ordered InGa₀.₅Al₀.₅O₃ in #146, mercury dopant on a gallium site, 1 in 4 / MACE-MPA-0 (machine-learned potential) / substitution energy: 4.94 eV
TiSn₂SSe₅ in #8, bismuth dopant on a tin site (next to 1 S and 5 Se), 1 in 6 / PBE+D3(BJ) / substitution energy: 0.54 eV